At the PET-OMAD-S (machine-learned potential) level, ordered Hg0.4Cd0.6Te in R3m, #160 (under biaxial strain of +2% in the (11-20) plane) shows a volume of 35.1 Å³ per atom. According to HSE06, MgCa3Ge6 in Pm, #6 has a volume of 26.7 Å³ per atom.